First-principles data

* NbS₂ (niobium(IV) sulfide) in R3̄m, -3% axial strain in the [112̄0] direction: DFT-LDA density of states N(E) averaged over approximately EF ± 0.2 eV 0.582 states/eV per atom, mean Fermi speed 4.497 10⁵ m/s
* TeO₃ (tellurium(VI) oxide) in P4̄2₁c: r²SCAN+D3(BJ) strong-absorption onset (α = 10 μm⁻¹) 2.055 eV, R at 589 nm 19.69 %, index of refraction at 589 nm 2.480, imaginary part of the refractive index at 589 nm 0.493, index of refraction at 193 nm 2.023, imaginary part of the refractive index at 193 nm 0.558
* Fe₇Mn in I4/mmm: BEEF-vdW magnetization M 1.99 μB per atom
* AgAlSr₂ in P2₁/m: r²SCAN density of states N(E) averaged over approximately EF ± 0.2 eV 0.612 states/eV per atom, shear modulus (VRH average) 11.46 GPa, polycrystalline Young's modulus (Hill) 30.41 GPa, isotropic Poisson ratio (VRH) 0.327, polycrystalline P-wave velocity 3.374 km s⁻¹, polycrystalline shear wave velocity 1.712 km s⁻¹
* Al₁₂MoNb₂ in Cm, -1% axial strain in the [010] direction: PET-OMat-S (machine-learned potential) volume 16.7 A^3/atom
* SrLaGa8 in C2/m, +1% biaxial strain in the (001) plane: r²SCAN computed E_gap 0.00 eV
* Mg₂O₆TiZr in R3, +3% (112̄0) biaxial strain: mTASK strong-absorption onset (α = 10 μm⁻¹) 4.904 eV, R at 589 nm 10.85 %, index of refraction at 589 nm 1.982, imaginary part of the refractive index at 589 nm 0.000, index of refraction at 193 nm 2.337, imaginary part of the refractive index at 193 nm 0.804
* Rb₃TaTe₄ in I4̄3m: HSE computed Eg (direct) 2.082 eV, hole effective mass (harmonic mean over directions) 0.849 m₀